DFT results

- magnesium cadmium zinc telluride (Mg2CdZn2Te5) in I-4m2, (0 0 1)-oriented surface, terminated by a half-occupied layer of Zn over Te and Mg, from the bulk band edges: r²SCAN+rVV10 electron affinity 3.65 eV